[MACE-MPA-0 (machine-learned potential)] PtGe (platinum monogermanide) [F-43m]: energy relative to the Pnma phase = 264.6 meV/atom
[PET-OMAD-S (machine-learned potential)] PdSi (palladium monosilicide) [I4/mcm]: energy relative to the Pnma phase = 202.0 meV/atom
[PBE] IrSi (iridium monosilicide) [F-43m] (remark: doubtful: it includes the strain energy of another functional's geometry): energy relative to the Pnma phase = 507.6 meV/atom
[LAK] NiSi [P63/mmc] (remark: doubtful: it includes the strain energy of another functional's geometry): energy relative to the Pnma phase = 480.9 meV/atom
[MACE-MPA-0 (machine-learned potential)] KTaO3 [Pm-3m], started as P4/mbm (remark: doubtful): energy relative to the Pnma phase = -225.7 meV/atom
[rigid-ion Morse (force field)] Mg2SiO4 (magnesium orthosilicate) [Pbam]: energy relative to the Pnma phase = 118.7 meV/atom
[r2SCAN] CaF2 [Pmc21] (remark: doubtful: it includes the strain energy of another functional's geometry): energy relative to the Pnma phase = 167.9 meV/atom
[PBE] corundum-type indium oxide: energy relative to the Pnma phase = -196.8 meV/atom
[MACE-MPA-0 (machine-learned potential)] anatase titanium dioxide [I41/amd] (remark: doubtful): energy relative to the Pnma phase = 5.36 meV/atom
[r²SCAN+D3(BJ)] HAlO2 [Pmn21] (remark: doubtful: it includes the strain energy of another functional's geometry): energy relative to the Pnma phase = 21.67 meV/atom
[PBE+D3(BJ)] Fe2P-type barium iodide: energy relative to the Pnma phase = 1.62 meV/atom
[SCAN] rocksalt tin selenide [Fm-3m] (remark: doubtful: it includes the strain energy of another functional's geometry): energy relative to the Pnma phase = 33.36 meV/atom